Q³ α-cristobalite SiO2(101) surface (4.9 SiOH nm⁻²), band of the Si-O stretch of OH bonded to Si (mixed with the bend of OH bonded to Si; motion of the slab's own bonds; the higher in wavenumber of 2 such; 3 modes per cell) at the reacting site after the step O-H* + HfCp2Me2 → O-Hf(C5H5)2Me* + CH4, simulation cell of 1.6 nm² by rev-vdW-DF2 (remark: such values missed their lab check in r2SCAN+rVV10; the product may have lower forms) => intensity-weighted mean harmonic frequency 960 1/cm